Calculated properties

| compound | space group | theory | heat of formation [eV atom⁻¹] | lab value |
|---|---|---|---|---|
| smithsonite (ZnCO3) | - | BEEF-vdW, with its ensemble's spread | -1.41 | formation enthalpy -812.78 kJ/mol (298.15 K) |
| C49 ZrSi2 | - | vdW-DF-cx | -0.73 | formation enthalpy -159 kJ/mol (C49, 298 K) |
| FeGe(OH)6 | P1 | LAK | -1.31 | - |
| yellow-phase CsSnI3 | Pnma | HSE06, corrected for spin-orbit coupling | -1.01 | - |
| MgAl2O4 spinel | Fd-3m | rev-vdW-DF2 | -3.17 | formation enthalpy -2288 kJ/mol (spinel, 298 K) |
| CaSi2B2O8 | Pnma | PBE | -2.75 | - |
| AgIO3 | Pca21 | HSE06, corrected for spin-orbit coupling | -0.19 | formation enthalpy -0.3547 eV/atom (298 K) |
| paraelectric SbSI | Pnma | r2SCAN+D4 | -0.37 | SbSI (phase not stated): formation enthalpy -25.4 kcal/mol, or -0.367 eV/atom (vapour pressure measurement) |
| K2CuIn3Se6 | C2/c | rev-vdW-DF2 | -0.74 | - |
| NaCeP2Se6 | P21/c | RPBE | -0.72 | - |
| pyrite-type RhSe2 | - | optB88-vdW | -0.40 | - |
| gamma′-Fe4N | - | MACE-MPA-0 (a learned potential that was trained on PBE), at its own relaxed structure and not DFT's | -0.04 | formation enthalpy -10.7 kJ/mol (298 K) |
| cubic perovskite CsCaCl3 | - | PBEsol | -2.35 | - |
| Sn2P2Se6 | P21/c | HSEsol | -0.29 | - |
| K3Ta2AsSe11 | Cc | r2SCAN+D3 | -0.85 | - |
| Cs2AgF4 | Cmce | MS2 | -2.10 | - |